Simulation summary

1. a-InGaZnO$_4$ at a low density of 4.75 g/cm³, O atom (neighbours Ga at 1.85 Å (which has 3 O), Ga at 1.87 Å (5 O), Zn at 1.90 Å (4 O); 2.91 Å from the defect) at interstitial H (charge -1; as H on metal; nearest metals Ga at 1.5 Å, In at 3.0 Å, Ga at 3.2 Å, Ga at 3.4 Å and Ga at 3.5 Å): LAK on r²SCAN geometries (remark: such values missed their lab check; a learned potential made the glass; usually not the lowest form at this charge) quadrupole coupling C_Q of ¹⁷O 5.77 MHz, field-gradient asymmetry η 0.22